First-principles data

crystal & space group & functional & ΔH_f [eV per atom] \\
\hline
KAgSb & P63/mmc & PBEsol & -0.17 \\
YHO & P-43m, No. 215 & r2SCAN & -2.46 \\
LiCaSn4 & P4/mmm, No. 123 & r2SCAN & -0.33 \\
SrBPO5 & P3121 & r²SCAN+rVV10 & -2.96 \\
CaGaSi & P-6m2, No. 187 & r2SCAN & -0.53 \\
LiLaO2 & P21/c & r2SCAN & -3.04 \\
Lu2PS & I4_1/amd, No. 141 & r2SCAN & -2.02 \\
LiInGeTe4 & I-4 & r²SCAN+rVV10 & -0.42 \\
BaPt3P & I4mm & PBEsol & -0.73 \\
Y3Si2C2 & Cmmm, No. 65 & r2SCAN & -0.62 \\
Ti3InC2 & R3m & PBEsol & -0.81 \\
RbLuF4 & Cmcm & r2SCAN & -3.91 \\
Li2BeZnSb2 & P-4m2, No. 115 & r²SCAN+rVV10 & -0.38 \\
Zr2Ni3Pt3 & P-6m2, No. 187 & r2SCAN & -0.78 \\
PbLa2S4 & I-42d, No. 122 & r2SCAN & -1.97 \\
LaSbO2Cl2 & Pm, No. 6 & r2SCAN & -2.37 \\